PBEsol ΔSCF on r²SCAN+rVV10 geometries gives a surface Si atom (bonded to 4 O; 2.9 Å below the surface's top heavy atom; one of 4 alike) of α-cristobalite SiO2(101) at a surface chlorine coverage of 4.9 nm⁻² (remark: its lab check passed, but had no case like this) a Si 2p3/2 XPS binding energy on the vacuum scale with single-line experimental calibration of 108.83 eV.
HSE06 ΔSCF on r²SCAN+rVV10 geometries gives a surface Si atom (bonded to 3 Si, and to O of the adsorbate; 0.5 Å below the adsorbate-free surface's top heavy atom) beside intact adsorbed H2O on adsorbate-free Si(100) with buckled Si-Si dimers in a p(2×2) arrangement (surface coverage 0.85 nm⁻²) a Si 2p3/2 core-electron binding energy (CEBE) from the adsorbate-free substrate's vacuum level on a scale anchored to one measured line of 105.32 eV and a Si 2p3/2 chemical shift referenced to the substrate's own Si 2p3/2 line of 1.02 eV.